Simulation summary

Ti substituting for Ni at the Σ5 (310)[001] symmetric tilt grain boundary in CsCl-type NiAl, substituting for Ni 2.0 Å from the boundary plane, one solute atom per 0.78 nm²
functional: r2SCAN meta-GGA
remark: not checked against measurements
segregation energy from a substitutional site in bulk NiAl (negative if bound): -0.64 eV